PBEsol run on Pb6CdSTe6 (R3m), -0.5% (0001) biaxial strain finished: cell volume per atom = 31.1 Å3/atom